Computed values

Formula  Space group  Method  Remark  Average DOS within approximately ±0.2 eV of the Fermi level [states/eV per atom]  Average electron speed at the Fermi level [10⁵ m/s]
TaV2Ru  F-43m  HSE06 hybrid DFT  -  0.568  5.123
MoNTa  Cm  DFT (PBEsol)  doubtful: it relaxed to a cell whose proportions differ from the given one's by over 8%  0.594  4.029